Calculated properties

Q: What does DFT (PBE) give for a neutral gallium vacancy (VGa) in In₂GaAlO₆ (R3) (40-atom cell)?
A: The net spin moment of the cell is 2.999 μB and the largest spin moment on one atom is 0.410 μB.

Task: estimate the PBE+D3(BJ) result for As substituting for Se in cubic Na3SbSe4 (I-43m) (1 in 16).
Answer: net spin moment of the cell 1 μB and largest spin moment on one atom 0.701 μB

Q: What does PBEsol+D3(BJ) give for neutral phosphorus on the sulfur site (PS) in boron thiophosphate (I222) (under +2.4% of biaxial strain in the (001) plane, 36-atom cell)?
A: The net spin moment of the cell is 1 μB and the largest spin moment on one atom is 0.261 μB.

Task: estimate the DFT (PBEsol) result for an antimony dopant on a germanium site (SbGe) (site 1 of 2) in HfZrGe₂O₈ (I-4) (1 in 4).
Answer: net spin moment of the cell 0.935 μB and largest spin moment on one atom 0.244 μB

Q: What does HSEsol give for a titanium dopant on an indium site (TiIn) in InGaAsSb (R3m) (1 in 7) (remark: doubtful)?
A: The net spin moment of the cell is 1 μB and the largest spin moment on one atom is 0.044 μB.

Q: What does DFT (PBEsol) give for a neutral tin vacancy (VSn) (site 2 of 2) in PbSn₃O₈ (Cmmm) (24-atom cell)?
A: The net spin moment of the cell is 3.998 μB and the largest spin moment on one atom is 0.444 μB.

Task: estimate the mBJ result for an indium dopant on a hafnium site (InHf) (site 2 of 2) in Hf₃ZrO₈ (Pmm2) (1 in 6).
Answer: net spin moment of the cell 1 μB and largest spin moment on one atom 0.245 μB

Q: What does DFT (PBE) give for a neutral N vacancy (site 3 of 4) in Mg2GeSiN4 (Pc) (32-atom cell)?
A: The net spin moment of the cell is 1 μB and the largest spin moment on one atom is 0.140 μB.

Q: What does PBE+D3(BJ) give for a neutral Ga vacancy (site 4 of 4) in Ga4SeS3 (Pm) (32-atom cell) (remark: doubtful)?
A: The net spin moment of the cell is 0.007 μB and the largest spin moment on one atom is 0.001 μB.

Task: estimate the DFT (PBEsol) result for a cadmium dopant on a lithium site (CdLi) in rock salt lithium fluoride (1 in 16).
Answer: net spin moment of the cell 0.971 μB and largest spin moment on one atom 0.153 μB

Task: estimate the HSE06 hybrid DFT result for a neutral gallium vacancy (VGa) (site 2 of 3) in Ga₃Al₂Sb₅ (Cm) (30-atom cell) (remark: doubtful).
Answer: net spin moment of the cell 0.000 μB and largest spin moment on one atom 0.000 μB

Task: estimate the r2SCAN meta-GGA result for a neutral cobalt vacancy (VCo) in O3-sodium cobalt oxide (28-atom cell).
Answer: net spin moment of the cell 3 μB and largest spin moment on one atom 0.341 μB

Task: estimate the DFT (PBEsol) result for Bi substituting for Cd in defect chalcopyrite CdAl2Se4 (I-4) (1 in 5).
Answer: net spin moment of the cell 0.999 μB and largest spin moment on one atom 0.267 μB

Q: What does DFT-LDA give for a nickel dopant on a zinc site (NiZn) (site 1 of 2) in Mg₃CdZn₂O₆ (P3m1) (1 in 6) (remark: doubtful: the moment doesn't fit the electron count, so bands are partly filled on this k-mesh)?
A: The net spin moment of the cell is 2.125 μB and the largest spin moment on one atom is 1.520 μB.

Task: estimate the HSE06 hybrid DFT result for Pb substituting for Ti in TiTaO4 (I41md) (1 in 6).
Answer: net spin moment of the cell 4 μB and largest spin moment on one atom 0.671 μB

Task: estimate the DFT (PBE) result for Bi substituting for Zn (site 3 of 3) in Mg2Zn3Te5 (Cm) (1 in 9) (remark: doubtful).
Answer: net spin moment of the cell 0.042 μB and largest spin moment on one atom 0.015 μB